Within r²SCAN, BaIrIn intermetallic (space group C2/m, no. 12) is found to have a 5d-projected local density of states at the Fermi level per eV per barium atom of 0.26, a 5d-projected local density of states at the Fermi level per eV per iridium atom of 0.75, a 5s-projected local density of states at the Fermi level per eV per indium atom of 0.020 and a 5p-projected local density of states at the Fermi level per eV per indium atom of 0.56. Rb$_{2}$Sc$_{2}$ZrS$_{6}$ (rubidium scandium zirconium sulfide) (space group C2/m, no. 12) was studied in r2SCAN+rVV10, where its calculated band gap E$_{g}$ equals 1.9 eV. Within r²SCAN, Mg6Rh2Pd (space group P-3m1) is found to have a 4d-projected local density of states at the Fermi level per eV per rhodium atom of 0.24 and a 4d-projected local density of states at the Fermi level per eV per palladium atom of 0.066. V$_{2}$CrPd$_{8}$ intermetallic (space group C2/m, no. 12) was studied in r2SCAN+SOC, where its MAE density equals 0.57 MJ/m³ and its magnetic anisotropy energy (MAE) equals 0.19 meV per magnetic atom. Within r2SCAN+rVV10, CaGeBi (space group Cmcm, no. 63) is found to have an average QTAIM atomic volume of Ca of 15.2 Å³, an average QTAIM atomic volume of Ge of 29.4 Å³ and an average QTAIM atomic volume of Bi of 36.0 Å³. Within r²SCAN, YMgPd$_{6}$ intermetallic (space group P4/mmm, no. 123) is found to have a calculated band gap E$_{g}$ of 0.0 eV. Rb$_{3}$K$_{3}$MgI$_{8}$ (rubidium potassium magnesium iodide) (space group R-3m, no. 166) was studied in r2SCAN+rVV10, where its n(Rb 4p) per atom summed over filled states equals 6.0, its occupied Rb 4p band center relative to the valence band maximum equals -9.50 eV, its n(K 3p) per atom summed over filled states equals 6.0, its occupied K 3p band center relative to the valence band maximum equals -12.36 eV, its n(I 5p) per atom summed over filled states equals 5.7 and its occupied I 5p band center relative to the valence band maximum equals -0.68 eV. Sr$_{3}$Zn$_{4}$ intermetallic (space group Immm, no. 71) was studied in r²SCAN, where its absorption cross section per unit volume of a small sphere in water from 400 to 700 nm equals 41 μm²/μm³ and its absorption cross section per unit volume of a small sphere in water from 700 to 1350 nm equals 5.7 μm²/μm³. Within r2SCAN+U+rVV10, CrH$_{2}$P$_{3}$O$_{10}$·2H$_{2}$O (space group P2/c, no. 13) is found to have a linear pressure coefficient of E$_{g}$ of 45.7 meV/GPa, a calculated derivative of the band gap with respect to ln V of -1.38 eV, a calculated direct-gap volume deformation potential a$_{V}$ of -1.47 eV, a logarithmic volume derivative of the magnetic moment of 0.01 and a K of 30.2 GPa. Ca$_{3}$ZnO$_{4}$ (calcium zinc oxide) (space group Pmn2$_{1}$, no. 31) was studied in r²SCAN, where its G equals 30.9 GPa, its elastic modulus (E) equals 83.5 GPa, its Poisson's ratio σ equals 0.35, its crystallographic density D$_{x}$ equals 3.43 g cm⁻³, its K equals 94.7 GPa and its universal elastic anisotropy (A$_{U}$) equals 3.1. Nb$_{5}$B$_{2}$S$_{2}$ (space group Cmce, no. 64) was studied in r²SCAN, where its n(Nb 4d) per atom summed over filled states equals 4.2, its normalized first moment of the occupied Nb 4d projected density of states about E$_{F}$ equals -3.12 eV, its n(B 2p) per atom summed over filled states equals 2.5, its normalized first moment of the occupied B 2p projected density of states about E$_{F}$ equals -3.91 eV, its n(S 3p) per atom summed over filled states equals 4.4 and its normalized first moment of the occupied S 3p projected density of states about E$_{F}$ equals -6.09 eV. stillwellite-type PrSiBO$_{5}$ (space group P3$_{1}$, no. 144) was studied in r²SCAN (remark: 4f levels left out), where its calculated lowest direct bandgap equals 6.09 eV. Within r2SCAN+rVV10, C24H26N8 (space group P-1) is found to have a hole eff. mass (2° from c) of 3.5 m_e and a m$_{h}$* at 14° from [1−10] of 14 m_e. Within r²SCAN, AgC4PN4F2 (space group Pbcm) is found to have a ΔE$_{hull}$ of 572 meV per atom, an E$_{coh}$ per atom of 4.88 eV/atom and a crystallographic density D$_{x}$ of 2.16 g cm⁻³. Within r2SCAN+U, FeV$_{2}$O$_{6}$ (iron vanadium oxide) (space group C2/m, no. 12) is found to have a G of 38.3 GPa, an elastic modulus (E) of 93.3 GPa, a Poisson's ratio σ of 0.22, a crystallographic density D$_{x}$ of 4.13 g cm⁻³, a K of 23.5 GPa and a universal elastic anisotropy (A$_{U}$) of 6.5. Pb$_{2}$OsO$_{5}$ (lead osmium oxide) (space group Immm, no. 71) was studied in r²SCAN, where its net spin moment equals 0.0 μB/atom.